First-principles data

amorphous multicomponent oxide with In, Ga and Zn cations in a mole ratio of 3:1:2, O atom (neighbours Zn at 1.96 Å (which has 4 O), Zn at 1.97 Å (4 O), In at 2.21 Å (6 O), Zn at 2.27 Å (5 O); 2.59 Å from the defect) at interstitial H (charge -1; as H on metal; nearest metals Ga at 1.6 Å, Zn at 2.1 Å, In at 3.1 Å, Zn at 3.2 Å and In at 3.3 Å) by r2SCAN ΔSCF (remark: not checked against measurements; a learned potential made the glass; usually not the lowest form at this charge; includes a lasting rearrangement of the glass; without the cell's charged background, about 0.2 eV higher per unit of positive charge) => O 1s BE shift vs. mean O BE of the defect-free film -0.64 eV
amorphous In-Ga-Zn oxide (In:Ga:Zn = 4:2:3), O atom (neighbours Zn at 2.01 Å (which has 5 O), In at 2.15 Å (5 O), In at 2.22 Å (6 O), In at 2.24 Å (5 O)), defect-free, quenched sample 5 by HSE06 ΔSCF on r2SCAN geometries (remark: not checked against measurements; a learned potential made the glass) => O 1s BE shift vs. mean O BE of the defect-free film -0.22 eV
SiO2 on the polar planes of GaN, O atom (bonded to 1 Si at 1.59 Å and 1 Ga at 1.78 Å with an angle of 131°; 1.5 Å into the amorphous SiO2 from the interface at the N face (000-1) of GaN) in a stack by r2SCAN ΔSCF on HSE06 geometries (remark: atoms' shifts narrowly missed their lab check; one small model of the interface) => O 1s BE shift (reference: mean peak position inside the amorphous SiO2 film) -1.25 eV
clean bixbyite Y2O3(111) surface, O atom (in C2H3O2; bonded to C, and to Y of the surface) of reacted acetic acid (split into C2H3O2 (on Y) and H (on O)), surface concentration Γ = 0.52 nm⁻² by HSE06 ΔSCF on r2SCAN+rVV10 geometries (remark: not checked against measurements; other products may be lower) => ΔBE(O 1s) vs. O bonded to C in AcOH(g) -1.36 eV
SiO2 film on the Si(001) substrate in model 3, O atom (bonded to 2 Si at 1.60 Å with an angle of 156°; 2.9 Å from the defect's centre; 4.6 Å into the amorphous SiO2 from the interface) at an O dangling bond (backed by one Si) with F in place of the O (charge 0; 5.4 Å into the amorphous SiO2 from the interface) in a stack by PBEsol ΔSCF on HSE06 geometries (remark: atoms' shifts narrowly missed their lab check; one small model of the interface) => defect-induced shift in the O 1s binding energy of the same atom -0.37 eV, O 1s chemical shift due to initial-state effects, relative to the same atom in the defect-free system -0.49 eV, final-state (screening) contribution to the O 1s binding energy shift relative to the same atom in the defect-free structure 0.12 eV
amorphous In-Zn oxide (In:Zn = 2:1), O atom (neighbours In at 2.14 Å (which has 5 O), In at 2.19 Å (5 O), In at 2.24 Å (6 O), In at 2.28 Å (6 O)), defect-free, quenched sample 1 by HSE06 ΔSCF on r2SCAN geometries (remark: not checked against measurements; a learned potential made the glass) => O 1s BE shift vs. mean O BE of the defect-free film 0.09 eV
MIM structure with a monoclinic HfO2(010) dielectric and TiN(001) electrodes, O atom (bonded to 3 Hf at 2.08 to 2.23 Å; 2.3 Å from the defect's centre; 3.6 Å into the monoclinic HfO2(010) from the electrode's outer plane) at H on O's site (1.8 Å into the monoclinic HfO2(010) from the electrode's outer plane) in a stack by LAK ΔSCF on r2SCAN geometries (remark: atoms' shifts narrowly missed their lab check; one small model of the interface; the stack has a lower, rebuilt form) => defect-induced shift in the O 1s binding energy of the same atom 0.81 eV
α-cristobalite SiO2(101) with 4.9 single silanols per nm², O atom (in C2H6InO3; bonded to O and In; accepting an H bond from O) of the adsorbed product of the step O-InMe2* + O3 → O-InMe(OOOMe)* (earlier: InMe3 binds at O-H and loses Me as CH4), coverage 0.61 per nm² by r2SCAN ΔSCF on r2SCAN+rVV10 geometries (remark: not checked against measurements; the product may have lower forms) => O 1s core-level shift with respect to O bound to another O in gaseous O3 -3.83 eV, O 1s BE shift due to initial-state effects (reference: O attached to one O in an isolated O3 molecule) -1.95 eV, final-state contribution to the O 1s core-level shift relative to O bonded to O in gas-phase O3 -1.88 eV
amorphous multicomponent oxide with In, Ga and Zn cations in a mole ratio of 2:1:1, O atom (neighbours Ga at 1.84 Å (which has 4 O), In at 2.15 Å (5 O), In at 2.16 Å (6 O); 3.11 Å from the defect) at an O vacancy holding one H (charge -1; as H on metal; the missing O was bonded to 2 In and 1 Ga; nearest metals Ga at 1.5 Å, In at 1.7 Å, In at 2.3 Å, Ga at 3.8 Å and In at 3.9 Å) by LAK ΔSCF on r2SCAN geometries (remark: not checked against measurements; a learned potential made the glass; metals trap two of the electrons, and in HSE06 such forms are almost never as stable as charge +1; without the cell's charged background, about 0.2 eV higher per unit of positive charge) => O 1s BE shift vs. mean O BE of the defect-free film -0.21 eV
amorphous multicomponent oxide with In, Ga and Zn cations in a mole ratio of 3:2:1, O atom (of a hydroxyl; neighbours Ga at 1.91 Å (which has 5 O), In at 2.24 Å (6 O); H at 0.967 Å; 0.97 Å from the defect) at an O vacancy holding two H (charge +2; as one H on metal and a hydroxyl; the missing O was bonded to 2 In and 1 Zn; nearest metals In at 1.9 Å, Zn at 2.3 Å, In at 2.6 Å, Ga at 2.9 Å and Ga at 3.3 Å) by LAK ΔSCF on r2SCAN geometries (remark: a learned potential made the glass; without the cell's charged background, about 0.2 eV higher per unit of positive charge) => O 1s BE shift vs. mean O BE of the defect-free film 2.10 eV
HfO2 (amorphous) on MoS2 (monolayer), O atom (bonded to 1 H at 0.98 Å and 2 Hf at 2.11 to 2.12 Å; bonded to the added H; 6.4 Å into the amorphous HfO2 from the interface) at interstitial H (charge +1; 5.9 Å into the amorphous HfO2 from the interface) in a stack by r2SCAN ΔSCF on HSE06+D3(BJ) geometries (remark: atoms' shifts narrowly missed their lab check; one small model of the interface) => defect-induced shift in the O 1s binding energy of the same atom 2.16 eV
amorphous multicomponent oxide with In, Ga and Zn cations in a mole ratio of 1:1:2, O atom (of a hydroxyl; neighbours Zn at 1.97 Å (which has 4 O), In at 2.13 Å (6 O); H at 0.986 Å; 0.99 Å from the defect) at interstitial H (charge +1; as a hydroxyl; nearest metals Zn at 2.6 Å, In at 2.6 Å, In at 2.8 Å, Zn at 2.8 Å and Ga at 3.0 Å) by r2SCAN ΔSCF (remark: a learned potential made the glass; without the cell's charged background, about 0.2 eV higher per unit of positive charge) => O 1s BE shift vs. mean O BE of the defect-free film 1.01 eV
amorphous InGaZnO4 of low density (4.75 g/cm³), O atom (neighbours Zn at 1.92 Å (which has 4 O), In at 2.04 Å (4 O), In at 2.11 Å (5 O); 3.0 Å from the defect) at an O vacancy (charge 0; the missing O was bonded to 2 In and 1 Ga; nearest metals Ga at 1.6 Å, In at 1.8 Å, In at 2.4 Å, Ga at 3.4 Å and In at 3.6 Å) by r2SCAN ΔSCF (remark: not checked against measurements; a learned potential made the glass) => O 1s BE shift vs. mean O BE of the defect-free film -0.10 eV
a-InZnO (In:Zn = 1:1), O atom (of a hydroxyl; neighbours Zn at 2.04 Å (which has 4 O), In at 2.21 Å (6 O), In at 2.25 Å (6 O); H at 1.008 Å; 1.01 Å from the defect) at interstitial H (charge +1; as a hydroxyl; nearest metals In at 2.3 Å, Zn at 2.5 Å, In at 2.6 Å, In at 2.6 Å and In at 2.9 Å) by LAK ΔSCF on r2SCAN geometries (remark: a learned potential made the glass; without the cell's charged background, about 0.2 eV higher per unit of positive charge) => O 1s BE shift vs. mean O BE of the defect-free film 1.74 eV
sinoite (disilicon dinitride oxide), Sb incorporated on the Si sublattice (Sb_Si), charge +1, atom: O with 1 Si at 1.66 Å and 1 Sb at 1.87 Å, 1.9 Å from the defect by PBEsol ΔSCF on r2SCAN geometries (remark: such values missed their lab check) => O 1s core-level shift relative to the perfect crystal 0.85 eV
Al2O3/cation-terminated In0.5Ga0.5As(001), O atom (bonded to 3 Al at 1.77 to 1.80 Å; 5.1 Å into the amorphous Al2O3 from the interface) in a stack by HSE06 ΔSCF (remark: atoms' shifts narrowly missed their lab check; one small model of the interface; the alloy is an ordered stand-in) => O 1s BE shift (reference: mean peak position inside the amorphous Al2O3 film) 0.39 eV
amorphous SiO2/amorphous InGaZnO4 heterostructure, O atom (bonded to 1 H at 0.97 Å, 1 Zn at 2.21 Å and 2 In at 2.25 to 2.27 Å; bonded to the added H; 1.8 Å into the amorphous InGaZnO4 from the interface) at an O vacancy with added H (charge +2; spin moment 1 μB; 1.4 Å into the amorphous InGaZnO4 from the interface) in a stack by r2SCAN ΔSCF on HSE06 geometries (remark: atoms' shifts narrowly missed their lab check; one small model of the interface; the mean of any spin-split line; includes a wider rearrangement of the stack; atoms move off their sites; the passivant doesn't stay bonded at the defect) => O 1s core-electron binding energy shift (ΔCEBE), zeroed at the interior average of the amorphous InGaZnO4 film without the defect 2.18 eV
β-Ga2O3(-201) capped with amorphous Al2O3, O atom (bonded to 4 Al at 1.78 to 2.10 Å; 3.2 Å into the amorphous Al2O3 from the interface) in a stack by r2SCAN ΔSCF on HSE06 geometries (remark: atoms' shifts narrowly missed their lab check; one small model of the interface; the glass has partly ordered; includes this model's interface dipole) => O 1s XPS chemical shift from the mean line in the interior of the β-Ga2O3 layer 0.30 eV
amorphous HfO2/amorphous Al2O3 heterostructure, O atom (bonded to 1 Al at 1.83 Å and 3 Hf at 2.12 to 2.30 Å; 2.6 Å from the defect's centre; 0.6 Å into the amorphous HfO2 from the interface) at an O vacancy (charge -2; 0.5 Å into the amorphous Al2O3 from the interface) in a stack by r2SCAN ΔSCF on HSE06 geometries (remark: atoms' shifts narrowly missed their lab check; one small model of the interface) => defect-induced shift in the O 1s binding energy of the same atom -0.20 eV
HfZrO4 (Pc), Au on Hf's site, polar orthorhombic phase, Hf and Zr in alternate (001) planes, charge -3, atom: O with 1 Au at 2.02 Å, 2 Zr at 2.05 to 2.50 Å, 1 Hf at 2.19 Å and 2 O at 2.44 to 2.48 Å, 2.0 Å from the defect by HSE06 ΔSCF on r2SCAN geometries (remark: such values missed their lab check) => O 1s XPS chemical shift vs. the equivalent site in the defect-free crystal -0.23 eV, O 1s BE shift referenced to the mean over O sites in the pristine host -0.47 eV
bare AlN (10-10) substrate, O atom (bonded to Mo, and to Al of the surface) of intact adsorbed MoO2Cl2, surface concentration Γ = 1.08 nm⁻² by PBEsol ΔSCF on r2SCAN+rVV10 geometries (remark: not checked against measurements; partly dissociated, with a bond stretched by over 18%; at best metastable, as a reacted form is lower; less sure, as electrons probably drifted into a level that the hole pulls down) => ΔBE(O 1s) vs. O bonded to Mo in MoO2Cl2(g) -2.17 eV
clean Si(100)-p(2×2) with buckled dimers, O atom (bonded to C and Ti; one of 2 alike) of intact adsorbed Ti(OMe)4, surface concentration Γ = 0.85 nm⁻² by HSE06 ΔSCF on r2SCAN+rVV10 geometries (remark: not checked against measurements; less sure, as electrons probably drifted into a level that the hole pulls down) => core-level O 1s binding-energy shift (relative to O bonded to C and Ti in gaseous Ti(OMe)4) -0.18 eV
amorphous In-Ga oxide (In:Ga = 3:1), O atom (of a hydroxyl; neighbours In at 2.15 Å (which has 6 O), In at 2.27 Å (5 O); H at 0.967 Å; 0.97 Å from the defect) at interstitial H (charge -1; as a hydroxyl; nearest metals In at 2.5 Å, In at 2.7 Å, In at 2.7 Å, In at 2.7 Å and In at 2.8 Å) by HSE06 ΔSCF on r2SCAN geometries (remark: a learned potential made the glass; it may ionize in a larger cell; metals trap two of the electrons, and in HSE06 such forms are almost never as stable as charge +1; without the cell's charged background, about 0.2 eV higher per unit of positive charge) => O 1s BE shift vs. mean O BE of the defect-free film 0.46 eV
hydroxylated monoclinic HfO2(-111), with 2.3 terminal OH and 2.3 bridging OH per nm², O atom (in C9H21HfO3; bonded to C and Hf, and to Hf of the surface; one of 2 alike) of the adsorbed product of the step O-H* + Hf(OiPr)4 → O-Hf(OiPr)3* + iPrOH, coverage 0.76 per nm² by r2SCAN ΔSCF on r2SCAN+rVV10 geometries (remark: not checked against measurements; the product may have lower forms) => core-level O 1s binding-energy shift (relative to O bonded to C and Hf in gaseous Hf(OiPr)4) 0.22 eV, initial-state part of the O 1s shift (relative to O bonded to C and Hf in gaseous Hf(OiPr)4) 1.35 eV, final-state (screening) part of the O 1s shift (relative to O bonded to C and Hf in gaseous Hf(OiPr)4) -1.13 eV